Formula  Symmetry  System  Method  Result
ZrHf2SSe5  P3m1  -0.5% uniaxial strain along [0001]  r2SCAN+rVV10  strain energy E_s 0.073 meV atom⁻¹; applied uniaxial stress (σ > 0 for tension) -0.187 GPa
CoNiSi4  R-3m  -0.5% biaxial strain in the (10-10) plane  GFN1-xTB (tight binding)  strain energy E_s 0.323 meV atom⁻¹; mean in-plane stress σ_∥ (positive = tensile) -0.774 GPa
ordered Hf0.25Ti0.75O2  C2/m  ε_[010] = +3%, uniaxial  PET-MAD-S 1.6 (machine-learned potential)  strain energy E_s 10.66 meV atom⁻¹; applied uniaxial stress (σ > 0 for tension) 10.30 GPa
ordered AgTa0.5Nb0.5O3  R-3  ε_[0001] = +2%, uniaxial  PBEsol  strain energy E_s 2.197 meV atom⁻¹; applied uniaxial stress (σ > 0 for tension) 3.144 GPa
niobium phosphide  I4_1md  (001) in-plane biaxial strain of -0.5%  PBEsol  strain energy E_s 0.888 meV atom⁻¹; mean in-plane stress σ_∥ (positive = tensile) -1.746 GPa
Cd2SeTe  P-4m2  -1.6% biaxial strain in the (001) plane  PBE+SOC  strain energy E_s 1.960 meV atom⁻¹; mean in-plane stress σ_∥ (positive = tensile) -0.597 GPa
BaIn2Al2  Imm2  +3.6% biaxial strain parallel to (001), zero out-of-plane strain  PET-OMat-S (machine-learned potential)  strain energy E_s 17.54 meV atom⁻¹; mean in-plane stress σ_∥ (positive = tensile) 2.589 GPa
tellurium-I  -  +2% biaxial strain parallel to (0001), zero out-of-plane strain  PET-MAD-S 1.6+D3(BJ) (machine-learned potential)  strain energy E_s 3.444 meV atom⁻¹; mean in-plane stress σ_∥ (positive = tensile) 0.768 GPa
In6Se7  P2_1/m  ε_[100] = +1%, uniaxial  r²SCAN  strain energy E_s 0.431 meV atom⁻¹; applied uniaxial stress (σ > 0 for tension) 0.533 GPa
CuAlNBr  I2_12_12_1  (001) in-plane biaxial strain of +1.6%  PBEsol  strain energy E_s 4.721 meV atom⁻¹; mean in-plane stress σ_∥ (positive = tensile) 2.913 GPa
Li2IrReO6  R3  (0001) in-plane biaxial strain of +2%  PBEsol  strain energy E_s 4.318 meV atom⁻¹; mean in-plane stress σ_∥ (positive = tensile) 3.750 GPa
ordered GaP0.4As0.6  Imm2  ε_[010] = +1%, uniaxial  PET-OMAD-S (machine-learned potential)  strain energy E_s 0.715 meV atom⁻¹; applied uniaxial stress (σ > 0 for tension) 1.056 GPa
ordered Cd0.5Hg0.5Br2  P-4m2  +1.5% biaxial strain parallel to (001), zero out-of-plane strain  LDA  strain energy E_s 1.689 meV atom⁻¹; mean in-plane stress σ_∥ (positive = tensile) 0.673 GPa
Ni2Cu3  R-3m  ε_[0001] = +2%, uniaxial  EAM (force field)  strain energy E_s 3.475 meV atom⁻¹; applied uniaxial stress (σ > 0 for tension) 4.966 GPa
ordered Hf0.5Ti0.5O2  I-4m2  (001) in-plane biaxial strain of +1.5%  PET-MAD-S 1.6 (machine-learned potential)  strain energy E_s 4.937 meV atom⁻¹; mean in-plane stress σ_∥ (positive = tensile) 4.157 GPa
cubic perovskite cesium cadmium chloride  -  (001) in-plane biaxial strain of +1.5%  PBEsol  strain energy E_s 2.560 meV atom⁻¹; mean in-plane stress σ_∥ (positive = tensile) 0.987 GPa
Zr2NbV2Re  C2/m  (010) in-plane biaxial strain of -3%  PET-MAD-S 1.6 (machine-learned potential)  strain energy E_s 27.65 meV atom⁻¹; mean in-plane stress σ_∥ (positive = tensile) -8.732 GPa
AuCu3-type ScIn3  -  (111) in-plane biaxial strain of -1%  PET-OMat-S (machine-learned potential)  strain energy E_s 1.262 meV atom⁻¹; mean in-plane stress σ_∥ (positive = tensile) -0.883 GPa
MnCoPd3Ni3  P-4m2  +3% biaxial strain parallel to (100), zero out-of-plane strain  PET-OMat-S (machine-learned potential)  strain energy E_s 22.62 meV atom⁻¹; mean in-plane stress σ_∥ (positive = tensile) 8.704 GPa
27R-silicon carbide  -  -2.4% strain along [1-100], no Poisson relaxation  EDIP (force field)  strain energy E_s 8.369 meV atom⁻¹; applied uniaxial stress (σ > 0 for tension) -10.90 GPa
VW4Si10  I4/mmm  +1% biaxial strain in the (100) plane  PET-OMAD-S (machine-learned potential)  strain energy E_s 3.733 meV atom⁻¹; mean in-plane stress σ_∥ (positive = tensile) 4.430 GPa
lonsdaleite (carbon)  -  (10-10) in-plane biaxial strain of -1.5%  PET-OMat-S (machine-learned potential)  strain energy E_s 10.20 meV atom⁻¹; mean in-plane stress σ_∥ (positive = tensile) -19.49 GPa
ordered NaCl0.75Br0.25  I4/mmm  (100) in-plane biaxial strain of +1.5%  PBE  strain energy E_s 1.168 meV atom⁻¹; mean in-plane stress σ_∥ (positive = tensile) 0.703 GPa
ordered Mg0.4Zn0.6O  R3m  (0001) in-plane biaxial strain of +2.4%  PET-OMat-S (machine-learned potential)  strain energy E_s 10.28 meV atom⁻¹; mean in-plane stress σ_∥ (positive = tensile) 5.461 GPa